DFT results

[r2SCAN molecular dynamics] graphite (0001), one impact of a neutral 36 eV Ar atom, incident along the normal, aimed at a point 0.1 Å from the highest C atom, on a line that passes 0.10 Å from C at the top and 1.36 Å from C at the top, slab at 0 K, depths below the host's highest atom, negative above it (remark: one trajectory, not a mean): slab KE at t = 1 fs = 0.00 eV, slab KE at t = 5.9 fs = 0.00 eV, slab KE at t = 10.9 fs = 0.05 eV, slab KE at t = 16.2 fs = 1.10 eV, slab KE at t = 21.7 fs = 7.54 eV, slab KE at t = 24.6 fs = 12.67 eV
[PBE0-D3(BJ)//ωB97X-D3(BJ)] dissociative ionization of gaseous AsH(OH) by electron impact to give AsH + OH⁺ + 2 e⁻ (remark: not checked against measurements): thermodynamic threshold (T = 0 K) = 16.17 eV
[PBE0-D3(BJ)//ωB97X-D3(BJ)] the gas-phase dissociative electron attachment e⁻ + AuMe2 → AuMe⁻ + CH3 (remark: not checked against measurements): thermodynamic threshold (T = 0 K) = 0.51 eV
[optB88-vdW//r2SCAN+rVV10] a-SiO2 slab with 4.1 surface OH per nm², reaction Ru(tmm)(CO)3 → Ru(tmm)(CO)2* + CO (Ru(tmm)(CO)3 = tricarbonyl(trimethylenemethane)ruthenium) at a full inhibitor layer of methanesulfonic acid (bound by MeSO3H + OH* → CH3SO3* + H2O; 3.4 per nm²), less one molecule per cell,, A = 1.45 nm² per cell (remark: not checked against measurements; a product has no bond to the surface, and might desorb; one patch of a glass that a learned potential made; the slab has a lower form): reaction energy with the products still adsorbed, referenced to the separated reactants = 0.70 eV, overall reaction energy, separated reactants to separated products = 1.06 eV
[r2SCAN with a full core hole] InGaZnO4 (amorphous, low density, 4.75 g/cm³), O atom (neighbours Ga at 1.87 Å (which has 4 O), In at 2.09 Å (5 O), In at 2.21 Å (5 O), In at 2.54 Å (4 O); 2.4 Å from the defect) at an O vacancy (charge 0; the missing O was bonded to 2 In and 1 Ga; nearest metals Ga at 1.9 Å, In at 1.9 Å, In at 2.4 Å, Zn at 3.3 Å and Zn at 3.4 Å), broadening width 1 eV, energies corrected to reproduce the experimental peak in ZnO (remark: not checked against measurements; a learned potential made the glass; the structure isn't a minimum in HSE06): O K-edge XAS peak cross-section (1st of 3 peaks) = 1.04 Mb, O K-edge absorption cross section at the 2nd of 3 peaks = 0.71 Mb, peak absorption cross section σ_peak at the oxygen K edge (3rd peak out of 3) = 0.52 Mb
[optB88-vdW//rev-vdW-DF2] an adlayer of NO on Hf/N-terminated HfN(100), 1.03 nm² cell (remark: not checked against measurements; the surface itself rearranges): ΔE_ads per adsorbate (mean, 5.8 nm^-2, negative = exothermic) = -2.91 eV, ΔE_ads per adsorbate (mean, 6.8 nm^-2, negative = exothermic) = -2.72 eV
[r²SCAN] non-crystalline In–Ga–Zn oxide with [In]:[Ga]:[Zn] = 4:2:3, Zn atom (bonded to 4 O; 3.17 Å from the defect) at interstitial H (charge +1; as a hydroxyl; nearest metals Zn at 2.4 Å, In at 2.5 Å, Zn at 2.6 Å, In at 2.7 Å and Ga at 3.0 Å) (remark: not checked against measurements; a learned potential made the glass; without the cell's charged background, about 0.2 eV higher per unit of positive charge; with the core hole its sign may differ): initial-state Zn 1s binding energy relative to the average for zinc in the defect-free film = -0.29 eV, Zn 1s binding energy shift in the initial-state approximation, relative to the same atom without the defect = 0.18 eV
[GGA-PBEsol] amorphous Mo65P35, melt-quenched (remark: a learned potential made the glass): typical distance from each P atom to its closest P neighbor = 2.92 Å, representative nearest-Mo distance for P atoms = 2.38 Å, typical distance from each Mo atom to its closest Mo neighbor = 2.69 Å
[r²SCAN] CdSe (space group F-43m, no. 216), γ-line for a rigid shift of 1/2[1-10] on the (111) plane, glide-set slip: magnitude of the slip vector = 4.337 Å
[CCSD(T)//ωB97X-D3(BJ)] the gas-phase dissociation SnEtCl → SnEt + Cl (remark: not checked against measurements): bond dissociation energy at 0 K = 3.96 eV
[HSE] Pca2₁ ZrO2 with Gd on 12.5% and Nb on 12.5% of the cation sites, zero stress, one Zr24Gd4Nb4O64 special quasirandom structure (SQS) (remark: not checked against measurements; the polar phase is strongly distorted; 4f levels left out): calculated energy band gap (counting any defect levels) = 5.01 eV
[r2SCAN+rVV10] Ti(OMe)4 adsorbed on fluorinated monoclinic HfO2(-111), with 18.3 F per nm², coverage 0.76 per nm², intact (remark: not checked against measurements; counts from the monomer, though the vapour can be largely dimers; the surface is metastable, as it has a lower form; a bond of the surface opens): adsorption energy (negative if bound) = -2.44 eV
[CCSD(T)//PBE0-D3(BJ)] gas-phase reaction SiH3(vinyl) → SiH4 + C2H2 (remark: not checked against measurements): Δ‡H at 298 K (one step) = 394.6 kJ mol⁻¹
[r2SCAN+rVV10] cerium-doped Hf0.25Zr0.75O2, monoclinic P21/c polymorph, 6.25% cation-site doping, zero stress, one Zr23Hf7Ce2O64 special quasirandom structure (SQS) (remark: not checked against measurements): relative energy (polar Pca2_1 phase = 0) = -22.3 meV per formula unit
[RPBE//rev-vdW-DF2] CH2NH(a) → CH2N(a) + H(a) on the Si-terminated (110) face of Mo3Si (remark: not checked against measurements): energy change of the surface reaction, each species adsorbed on its own = 0.32 eV
[transition-state theory on r2SCAN+rVV10] adsorbate-free Si(001)-2×1 with one C atom on the nearest crystallographically similar top site not bonded to the site, reaction AsH3(g) → AsH2* + H* (dissociative adsorption) at the two atoms of one dimer (bare Si and bare Si), A = 2.36 nm² per surface cell (remark: this method missed its lab check on barriers): log10[k(1000 °C)/s⁻¹], starting from the adsorbed state = 10.7
[r2SCAN+rVV10//rev-vdW-DF2] CH3C(C)C(CH2)CH3 adsorbed on Ru/Si-terminated CsCl-type RuSi(110) (remark: the same calculation in rev-vdW-DF2 missed its lab check): formation energy referenced to gas-phase CH4 and H2 = 6.07 eV
[PBEsol ΔSCF on r2SCAN geometries] cubic Y2O3 (space group Ia-3, no. 206), Si incorporated on the Y sublattice, charge +1, on the Y site with 6 O at 2.25 to 2.33 Å, atom: O with 3 Y at 2.14 to 2.16 Å, 3.0 Å from the defect (remark: such values missed their lab check): ΔEB(O 1s) relative to the perfect crystal = -0.31 eV
[DD-RSH-CAM] GaSb, C incorporated on the Ga sublattice (remark: an unsure finite-size correction; a lower state may be missing; this method missed its lab check on levels): ZPL (e⁻ capture at q = +1) = 0.62 eV, Franck–Condon shift for electron capture at charge +1 = 0.08 eV, emission maximum assuming radiative electron capture by a center of charge +1 = 0.54 eV, PL band width W(300 K) for electron capture by the +1 state = 0.15 eV
[r2SCAN with HSE06 band edges] BN (space group F-43m, no. 216), Co incorporated on the B sublattice (remark: less sure for a partly filled d or f shell; the host's gap may be too narrow; this method missed its lab check): double donor level (+/2+) above Ev = 0.62 eV, double donor level (+/2+) below Ec = 5.17 eV, donor level (0/+) above Ev = 1.61 eV, donor level (0/+) below Ec = 4.18 eV, acceptor level (-/0) above Ev = 2.67 eV, acceptor level (-/0) below Ec = 3.12 eV
[ωB97M-V/C-PCM//B3LYP-D4 with no outer waters] aqueous-phase ligand substitution [PbCl(H2O)3]⁺ + Cl⁻ → [PbCl2(H2O)] + 2 H2O (remark: the same calculation in ωB97M-V/SMD missed its lab check): common logarithm of the equilibrium binding constant at 25 °C = 6.7
[rev-vdW-DF2//r2SCAN+rVV10] Cu2O(100) with 5.6 bridging OH per nm² (a model of copper's native oxide), reaction C6H6N* + H2 → aniline + H* at a full inhibitor layer of aniline (bound by aniline + OH* → C6H6N* + H2O; 4.2 per nm²), 1.43 nm² cell (remark: r2SCAN+rVV10 missed its lab check on layers' densities and losses): reaction energy with the products still adsorbed, referenced to the separated reactants = 0.42 eV, overall reaction energy, separated reactants to separated products = 0.53 eV, reaction energy for desorption of the gaseous product = 0.11 eV
[ωB97M-V//PBE0-D3(BJ)] gas-phase reaction Cr(C2Me2)(CO)5 → Cr(CO)5 + butyne, C2Me2: 2-butyne, butyne: 2-butyne (remark: this method missed its lab check): bond dissociation enthalpy (BDE) at 298 K = 96.2 kJ mol⁻¹, Gibbs energy change on reaction at 298 K and 1 bar = 46 kJ mol⁻¹, Gibbs energy change on reaction at 500 K and 1 bar = 12 kJ mol⁻¹, Gibbs energy change on reaction at 700 K and 1 bar = -22 kJ mol⁻¹
[HSE06 + Boltzmann transport with a constant mean free path] Li2AgGe (space group R-3m), r2SCAN structure (remark: the same calculation in r2SCAN missed its lab check; so anisotropic that a polycrystal's value can lie far from the mean): effective carrier density derived from the magnitude of the averaged Hall coefficient at 295 K = 1.54 ×10²² cm⁻³, 295 K Hall mobility per nm of MFP = 1.75 cm²/(V s)
[PBE0-D3(BJ)/SMD//B3LYP-D4] the aqueous cleavage of the In-Sb bond of InCl2(H2O)-SbH2 (a cluster model of InSb) by H3PO4, 3 further explicit waters, etchant at 1 mol/L, a path on which the metal first binds the new group (remark: this method missed its lab check; includes the metal's uptake of water; the metal may hold too few waters): reactant-complex free energy at 25 °C, referenced to the free reactants = 10.3 kJ mol⁻¹, relative Gibbs energy of TS1 (In-O formation, 25 °C, separated reactants taken as zero) = 15.5 kJ mol⁻¹, free energy of intermediate 1 (bond not yet cleaved, new ligand other than water bound to the metal) at 25 °C with respect to the separated reactants = -17.1 kJ mol⁻¹, ΔG‡ of TS2 (2 H transfers) measured from the separated reactants at 25 °C = 82.8 kJ mol⁻¹, ΔG(IM2) relative to isolated reactants (bond unbroken, new metal-bound group other than H₂O, T = 25 °C) = 46.4 kJ mol⁻¹, Gibbs free energy of TS3 (In-Sb bond cleavage) relative to the separated reactants at 25 °C = 57.3 kJ mol⁻¹
[transition-state theory on optB88-vdW//r2SCAN+rVV10] Cu(111) (clean surface), reaction [C2H5O]* + Hf(NMe2)4 → NMe2* + [C2H5O]Hf(NMe2)3 (Hf(NMe2)4 = tetrakis(dimethylamido)hafnium) at a full inhibitor layer of ethanol (bound by EtOH → C2H5O* + ½ H2; 4.7 per nm²), in-plane cell area 1.48 nm², pressure of the gas 10 Pa (remark: not checked against measurements; from a constrained structure, not a true saddle; with estimated vibrations): Arrhenius activation energy at 250 °C, relative to the adsorbed state = 0.58 eV, lg(k/s⁻¹) for the reaction starting from the adsorbed state, 250 °C = 4.3, log10 of the reactive uptake coefficient at 250 °C = -7.9
[HSE06-D3//r2SCAN+rVV10] aniline adsorbed on β-Si3N4(0001) with 6.0 OH and 6.0 NH per nm², coverage 0.67 per nm², intact (remark: not checked against measurements; the surface is metastable, as it has a lower form): adsorption energy (negative if bound) = -0.83 eV
[rev-vdW-DF2] SiH3SiH2 on the (110) surface of molybdenum precovered with 10.7 oxygen atoms per nm², in-plane cell area 1.12 nm² (remark: the layer rearranges into a higher form than its reference, and a lower one may exist; an adsorbed state may be short-lived; the layer has a lower arrangement that the search missed): smallest bond length between Si of the adsorbate and Mo of the surface = 2.53 Å, smallest bond length between H of the adsorbate and Mo of the surface = 1.90 Å, max. Si-H bond length (adsorbate) = 1.61 Å, Si-Si bond length of the adsorbed species = 2.61 Å
[PBE0-D3(BJ)//ωB97X-D3(BJ)] the gas-phase dissociation GeCl3Br → GeCl3 + Br (remark: not checked against measurements): bond dissociation energy at 0 K = 3.15 eV
[RPA@PBEsol//r2SCAN+rVV10] NH3 adsorbed on fluorinated anatase TiO2(101), with 5.2 terminal F and 5.2 bridging F per nm², coverage 0.86 per nm², intact (remark: not checked against measurements): adsorption energy (negative if bound) = -0.67 eV
[rev-vdW-DF2] decomposition of surface-bound CH3OH to surface-bound CH3O and hydrogen adatom on Ru(0001) (remark: this method missed its lab check): forward barrier Ea,fwd, referenced to the adsorbed reactant = 0.74 eV, transition-state energy relative to the gas-phase reactant = -0.02 eV
[optB88-vdW//rev-vdW-DF2] an adlayer of OH on Al/Ir-terminated IrAl(110), 1.02 nm² cell (remark: not checked against measurements; lies above a mixture of thinner and denser layers in rev-vdW-DF2): average formation energy per adsorbate with respect to H2O and H2 gases, 5.9 adsorbates/nm² = -0.67 eV, average formation energy per adsorbate with respect to H2O and H2 gases, 7.8 adsorbates/nm² = -0.70 eV